DFT results

Al(001)/Mo$_2$N(001) by r2SCAN+rVV10 (remark: this method failed its lab check) → reversible work per unit area to separate the interface into two free surfaces 2.75 J m⁻², W$_{ad}$ (capped at 2γ_metal) 2.39 J m⁻², equilibrium wetting angle θ$_{eq}$ 0 deg
a-Ta$_{0.6}$Zn$_{0.4}$O$_{1.9}$ gate dielectric on InAs by r2SCAN (remark: a learned potential made the glass; this method failed its lab check) → density ρ of the insulating film 6.575 g/cm³, electronic contribution to the insulator's dielectric constant 3.770
hexagonal CdS(10$\bar{1}$0)/Nd$_2$O$_2$Te(101) stack by r2SCAN+rVV10 → work per unit area to separate the interface into two free surfaces 1.03 J m⁻², closest atomic contact across the interface 2.22 Å, interface dipole (ID) 1.96 eV
TaB(010) on a Cr$_2$O$_3$(01$\bar{1}$2) substrate by r2SCAN+rVV10 with HSE06 band edges (remark: this method failed a lab check: a barrier's change between two metals on one substrate) → n-type barrier height 1.46 eV, p-type barrier height 3.08 eV
S_Si substitutional impurity at the Ti$_5$Si$_3$(0001)∥Si(111) interface, areal density 0.49 × 10¹⁴ cm⁻² by r2SCAN (remark: another sort of site lies lower; an idealized interface; this method failed its lab check) → change in n-type Schottky barrier height (doped − undoped) -0.01 eV
Fm-3m Ni(111) on P63/mmc TlInS2(0001) by r2SCAN+rVV10 (remark: this method failed a lab check: work of separation) → work per unit area to separate the interface into two free surfaces 0.83 J m⁻²
Fm-3m Ag(111) on Pcca BiGaO3(100) by r2SCAN+rVV10 → closest atomic contact across the interface 2.29 Å, interface dipole (ID) 0.67 eV
Rh(001)/LaScO$_3$(001) by r2SCAN+rVV10 (remark: this method failed a lab check: a work of adhesion's change between two substrates) → reversible work per unit area to separate the interface into two free surfaces 1.82 J m⁻², W$_{ad}$ (capped at 2γ_metal) 1.82 J m⁻², equilibrium wetting angle θ$_{eq}$ 114 deg
P63/mmc Zr(10-10) on P-3m1 MgAl2C2(10-11) by r2SCAN+rVV10 with HSE06 band edges (remark: this method failed a lab check: a barrier's change between two metals on one substrate) → n-type barrier height 1.29 eV, p-type barrier height 1.24 eV
CuZn(110)/MoN(0001) by r2SCAN+rVV10 → reversible work per unit area to separate the interface into two free surfaces 2.37 J m⁻², W$_{ad}$ (capped at 2γ_metal) 2.37 J m⁻², equilibrium wetting angle θ$_{eq}$ 62 deg, interfacial distance 1.41 Å
Pd$_3$Sn(111) on a rhombohedral Al$_2$O$_3$(0001) substrate by r2SCAN+rVV10 with HSE06 band edges (remark: this method failed a lab check: a barrier's change between two metals on one substrate) → n-type barrier height 5.09 eV, p-type barrier height 3.11 eV
NiAl(110)/MgF$_2$(100) by r2SCAN+rVV10 with HSE06 band edges → n-type barrier height 2.71 eV
ZnSe/GaAsSb (18.75% Sb) interface (substrate: GaAs(110)) by HSE06+SOC → valence band offset of ZnSe with respect to GaAs$_{0.8125}$Sb$_{0.1875}$ -1.255 eV, computed E$_g$(ZnSe) 2.318 eV, computed E$_g$(GaAs$_{0.8125}$Sb$_{0.1875}$) 1.042 eV
SrS(100)/SiO$_2$(001) [I$\bar{4}$2d] stack by r2SCAN+rVV10 → closest atomic contact across the interface 2.09 Å
a-ZrO$_2$/crystalline TiWN$_2$ interface, with 4.5 interfacial O atoms per nm² by r2SCAN (remark: a learned potential made the glass) → work function of the separated electrode 6.071 eV
β-In0.25Ga1.75O3/β-In0.5Ga1.5O3 on β-In0.5Ga1.5O3(001) by a dielectric-dependent hybrid+SOC → conduction band offset of β-In$_{0.5}$Ga$_{1.5}$O$_3$ with respect to β-In$_{0.25}$Ga$_{1.75}$O$_3$ -0.068 eV, computed E$_g$(β-In$_{0.25}$Ga$_{1.75}$O$_3$) 4.500 eV, computed E$_g$(β-In$_{0.5}$Ga$_{1.5}$O$_3$) 4.404 eV